DFT results

RPBE on rescaled rev-vdW-DF2 geometries run on substitutional Ag at a site 4.4 Å below the Ru(10-11) surface (remark: the same calculation in rev-vdW-DF2 missed its lab check on pure metals) finished: Ag-for-Ru substitution energy vs. solid silver and ruthenium = 1.83 eV
r2SCAN+rVV10 on rescaled rev-vdW-DF2 geometries run on one silver atom incorporated on the silicon sublattice of ScSi at 5.4 Å below the scandium-terminated (010) face, setting with b > a > c (remark: the same calculation in rev-vdW-DF2 missed its lab check on pure metals) finished: Ag-for-Si substitution energy vs. solid silver and silicon = 1.84 eV